Computed values

LiCuSc2Se4 (I-42m) / r²SCAN / V/N 25.2 Å3/atom
Na2HgSiS3Se (No. 8) / PBEsol+D3 / V/N 22.2 Å3/atom
Ta7Cr (Cmmm) / SevenNet-l3i5 (machine-learned potential) / V/N 17.7 Å3/atom
BeAg2GeO4 (No. 82) / PBEsol / V/N 11.7 Å3/atom
PtCu3Ag2 (No. 164) / LDA / V/N 13.5 Å3/atom
Al6N5P (No. 157), -2.4% biaxial strain in the (0001) plane / PET-OMAD-S (machine-learned potential) / V/N 11.3 Å3/atom
Ga3SbAs2 (No. 119) / r²SCAN / V/N 24.7 Å3/atom
SnGe2SiTe8 (No. 81) / optB88-vdW (remark: doubtful: it relaxed to a cell whose proportions differ from the given one's by over 8%) / V/N 36.0 Å3/atom